Sr2PtCd3Al4 (P-4m2) was studied in HSE06, where its volume equals 23.1 Å³/atom.

Within PET-OMat-S (machine-learned potential), PtRuW2 (I4/mmm, tetragonal) is found to have a volume of 15.2 Å³/atom.